DFT results

Within DD-r2SCAN, S_O–Cu_Zn in wurtzite zinc oxide (in its lowest form at each charge) (remark: not checked against measurements) is found to have a lowest principal value of the force dipole tensor at defect charge q = 0 (positive when it dilates the crystal) of 9.6 eV, a second-largest principal component of the elastic dipole tensor for charge state 0 (positive if the defect expands the lattice) of 10.7 eV and a largest principal value of the elastic dipole tensor in charge state 0 (positive for lattice expansion) of 13.2 eV.